Simulation summary

| compound | symmetry | method | phonon-limited resistivity at 300 K along the best direction in r2SCAN, with any correction for spin-orbit coupling [μΩ cm] |
|---|---|---|---|
| B4 N1 Sc2 Ti1 | R-3m, rhombohedral | r2SCAN meta-GGA | 10.83 |